Formula & Symmetry & Case & Functional & Remark & Result \\
\hline
SrNiRuSiGe & Imm2 & superlattice, 3/3 stacking & PBEsol & - & electronic density of states near the Fermi level (within about 0.4 eV) 0.453 states/eV per atom \\
Ni$_2$Ga$_2$Al intermetallic & P$\bar{3}$m1 & - & r2SCAN & - & electronic density of states near the Fermi level (within about 0.4 eV) 0.259 states/eV per atom \\
W$_2$IrPt intermetallic & P2/m & superlattice, 2/2 stacking & PBEsol & - & electronic density of states near the Fermi level (within about 0.4 eV) 0.511 states/eV per atom \\
AlB2-type yttrium diboride & - & - & HSE12s & - & electronic density of states near the Fermi level (within about 0.4 eV) 0.248 states/eV per atom; Hill-averaged shear modulus G$_H$ 169.7 GPa; Young's modulus (Voigt–Reuss–Hill average) 383.9 GPa; C11 395.9 GPa; C12 53.34 GPa; C13 71.26 GPa \\
1T-vanadium ditelluride & P$\bar{3}$m1 & - & LDA & - & electronic density of states near the Fermi level (within about 0.4 eV) 0.955 states/eV per atom; spin polarisation of the electronic states near the Fermi level 28.50 %; max. atomic spin moment m$_s$ 0.804 Bohr magnetons \\
Sc2Ir4SnGe & P4/mmm & 1 + 1 superlattice & AM05 & - & electronic density of states near the Fermi level (within about 0.4 eV) 0.256 states/eV per atom \\
Hf$_4$S$_2$Se$_5$Te & P3m1 & - & MN12-SX & - & electronic density of states near the Fermi level (within about 0.4 eV) 0.120 states/eV per atom \\
YPtNiIn & P63mc & - & vdW-DF3-opt1 & - & electronic density of states near the Fermi level (within about 0.4 eV) 0.597 states/eV per atom \\
PtNiGe & P4/nmm & - & r2SCAN & - & electronic density of states near the Fermi level (within about 0.4 eV) 0.214 states/eV per atom \\
Nb$_2$Al$_3$Pt$_3$ intermetallic & Pmmm & superlattice, 1/1 stacking & SCAN+rVV10 & - & electronic density of states near the Fermi level (within about 0.4 eV) 0.685 states/eV per atom \\
Ti6NiPt & Pm-3 & 1 + 1 superlattice & HSE06 & - & electronic density of states near the Fermi level (within about 0.4 eV) 0.755 states/eV per atom \\
Cu10InPb & Pmmm & - & r2SCAN & - & electronic density of states near the Fermi level (within about 0.4 eV) 0.272 states/eV per atom \\
Mn$_2$Co$_2$SiGe & P$\bar{6}$m2 & superlattice, 1/1 stacking & LDA & - & electronic density of states near the Fermi level (within about 0.4 eV) 0.840 states/eV per atom; spin polarisation of the electronic states near the Fermi level -17.64 %; Hill-averaged shear modulus G$_H$ 85.28 GPa; Young's modulus (Voigt–Reuss–Hill average) 227.8 GPa; maximum phonon frequency at Γ (simulation cell) 395.0 cm⁻¹; max. atomic spin moment m$_s$ 2.047 Bohr magnetons \\
molybdenum tungsten boride MoWB & P4/nbm & superlattice, 2/2 stacking & HSE06 & - & electronic density of states near the Fermi level (within about 0.4 eV) 0.442 states/eV per atom \\
ScCoBC & Pmm2 & superlattice, 2/2 stacking & HISS & - & electronic density of states near the Fermi level (within about 0.4 eV) 0.283 states/eV per atom \\
VFeNiPt intermetallic & P4/mmm & superlattice, 2/2 stacking & PBEsol & doubtful & electronic density of states near the Fermi level (within about 0.4 eV) 0.842 states/eV per atom; spin polarisation of the electronic states near the Fermi level -66.13 %; max. atomic spin moment m$_s$ 2.174 Bohr magnetons; magnetocrystalline anisotropy K per atom (K > 0 for an easy axis) -0.005 meV atom⁻¹; uniaxial magnetocrystalline anisotropy constant K$_u$ (positive for easy axis) -0.069 MJ/m³; μ$_{orb}$ of the most magnetic element 0.061 Bohr magnetons \\